YMg6Zr (space group P-6m2)
functional: r2SCAN
nearest neighbours (Mg–Zr): 3.15 Å
nearest neighbours (Mg–Mg): 3.16 Å
nearest neighbours (Y–Mg): 3.20 Å